Calculated properties

Calculations on ScSbO4 (space group Cmmm) with r2SCAN meta-GGA yield a d_max from Sb to its first coordination shell of 2.029 angstrom.
Calculations on In4AlP3Sb2 (space group Imm2) (at 2 GPa) with HSE06 hybrid DFT yield a d_max from Sb to its first coordination shell of 2.746 angstrom and a volume strain εV of -3.036 %.
Calculations on BiSbO3 (space group Pna2_1) (uniaxially strained by -3% along [100]) with r2SCAN meta-GGA yield a d_max from Sb to its first coordination shell of 2.027 angstrom and an avg. transverse strain εT of 0.864 %.
With HSE06+D3, we obtain for stibnite antimony(III) sulfide (uniaxially strained by +1% along [001]) a d_max from Sb to its first coordination shell of 2.817 angstrom and an avg. transverse strain εT of -0.264 %.
Calculations on RbCdSbBr3Cl3 (space group P1) with r2SCAN meta-GGA yield a d_max from Sb to its first coordination shell of 2.835 angstrom.
With HSE06 hybrid DFT, we obtain for Ga2Al2As3Sb (space group C2) (-1% (001) biaxial strain) a d_max from Sb to its first coordination shell of 2.622 angstrom and an ε⊥ (normal to the (001) plane) of 0.724 %.
Calculations on antimonselite (antimony(III) selenide) (uniaxially strained by -1% along [001]) with HSE06+D3 yield a d_max from Sb to its first coordination shell of 2.976 angstrom and an avg. transverse strain εT of 0.328 %.
Calculations on AgSbS (space group C2/m) (at 1.5 GPa) with r2SCAN meta-GGA yield a d_max from Sb to its first coordination shell of 2.499 angstrom and a volume strain εV of -5.429 %.
With r2SCAN meta-GGA, we obtain for B4P2AsSb (space group Amm2) a d_max from Sb to its first coordination shell of 2.196 angstrom.
Calculations on TaNb2Sb3 (space group Imm2) (at 1.5 GPa) with r2SCAN meta-GGA yield a d_max from Sb to its first coordination shell of 2.803 angstrom and a volume strain εV of -1.082 %.
Calculations on In2TlAl2Sb5 (space group Imm2) (at 6 GPa) with r2SCAN meta-GGA yield a d_max from Sb to its first coordination shell of 2.774 angstrom and a volume strain εV of -9.746 %.
Calculations on Mo3AlGa2Sb3 (space group Fmm2) (-0.8% (100) biaxial strain) with r2SCAN meta-GGA yield a d_max from Sb to its first coordination shell of 2.889 angstrom and an ε⊥ (normal to the (100) plane) of 0.308 %.
With HSE06 hybrid DFT, we obtain for InGaAl2Sb2As2 (space group Cm) (uniaxially strained by +3.6% along [010]) a d_max from Sb to its first coordination shell of 2.808 angstrom and an avg. transverse strain εT of -0.882 %.
With HSE06 hybrid DFT, we obtain for ordered AlP0.625Sb0.375 (space group Pm) (+0.75% (010) biaxial strain) a d_max from Sb to its first coordination shell of 2.680 angstrom and an ε⊥ (normal to the (010) plane) of -0.452 %.
Calculations on Al3As2Sb (space group Imm2) (+3% (010) biaxial strain) with r2SCAN meta-GGA yield a d_max from Sb to its first coordination shell of 2.680 angstrom and an ε⊥ (normal to the (010) plane) of -1.506 %.
With HSE06 hybrid DFT, we obtain for SrCaCdAsSb (space group Cmc2_1) a d_max from Sb to its first coordination shell of 3.397 angstrom.